According to B3LYP-D4/C-PCM with 12 explicit outer waters, [Fe(NO2)(H2O)5]²⁺(aq) (pentagonal bipyramidal, sextet, ligand bound by 2 O; ligand, in any protonation state: nitrite) has a mean iron–ligand oxygen bond length of 2.284 angstrom, an average iron–water bond length of 2.069 angstrom, a hydrogen-bond number NHB (donor: solute, acceptor: outer waters) of 9 and a number of hydrogen bonds donated to the solute by outer-shell water molecules of 1.